First-principles data

## hexagonal La2O3, Co_La, charge -2, spin 1, about C1 symmetry, nucleus: La with 7 O at 2.33 to 2.99 Å, 3.43 Å from the atom with the most spin, mean of 2 alike
PBEsol on HSE06 geometries results
remark: hardly checked against measurements for such a metal; the isotropic part lacks core polarization
isotropic hyperfine constant a_iso of ¹³⁹La: -1.89 MHz
anisotropic HF constant b of ¹³⁹La (defined by A∥ = a + 2b): -0.34 MHz